Computed values

tetragonal SnF4(001) deposited on hexagonal WSe2(0001), lattice match 2; r2SCAN+rVV10; work of separation (WoS): 0.240 J/m2; shortest distance across the interface: 3.01 Å; dipole-induced potential shift at the interface: 1.98 eV
hexagonal Lu(10-10) deposited on hexagonal YCuO2(10-10); r2SCAN+rVV10 (remark: this method failed a lab check: work of separation); work of separation (WoS): 2.73 J/m2
rhombohedral BaTiF6(11-20) deposited on hexagonal BN(0001); r2SCAN+rVV10; work of separation (WoS): 0.247 J/m2; shortest distance across the interface: 2.77 Å; dipole-induced potential shift at the interface: 0.115 eV
orthorhombic P(010) deposited on hexagonal GaN(11-20); r2SCAN+rVV10; work of separation (WoS): 0.483 J/m2; shortest distance across the interface: 1.76 Å; dipole-induced potential shift at the interface: 0.0198 eV
cubic HfPdSn(110) deposited on cubic GaAs(110); r2SCAN+rVV10; work of separation (WoS): 1.75 J/m2; shortest distance across the interface: 2.44 Å; dipole-induced potential shift at the interface: -0.116 eV
R-3 NiTiO3(10-11) on R-3c Al2O3(01-12); r2SCAN+rVV10; work of separation (WoS): 1.53 J/m2; shortest distance across the interface: 1.82 Å; dipole-induced potential shift at the interface: 0.175 eV
tetragonal Pt2Si(112) deposited on tetragonal HfSiO4(101); r2SCAN+rVV10 (remark: this method failed a lab check: work of separation); work of separation (WoS): 1.14 J/m2
cubic Ir(111) deposited on hexagonal InN(0001)A; r2SCAN+rVV10 (remark: this method failed a lab check: work of separation); work of separation (WoS): 3.35 J/m2
Ru(0001) on PbO(001) (litharge structure); r2SCAN+rVV10 (remark: this method failed a lab check: a work of adhesion's change between two substrates); interfacial cleavage energy: 1.15 J/m2; interfacial work of adhesion (bounded above by 2γ of the metal): 1.15 J/m2; Young contact angle θY: 130 °
cubic ScRh3(100) deposited on cubic Au(100); r2SCAN+rVV10; work of separation (WoS): 3.67 J/m2; shortest distance across the interface: 2.73 Å; contact potential difference Φ(film) − Φ(substrate): -0.669 eV
cubic ZnSe(100) deposited on monoclinic NdS2(100); r2SCAN+rVV10; work of separation (WoS): 0.921 J/m2; shortest distance across the interface: 2.58 Å; dipole-induced potential shift at the interface: 0.262 eV
hexagonal BeO(10-10) deposited on cubic CaSe(100); r2SCAN+rVV10; work of separation (WoS): 1.14 J/m2; shortest distance across the interface: 2.36 Å; dipole-induced potential shift at the interface: 0.452 eV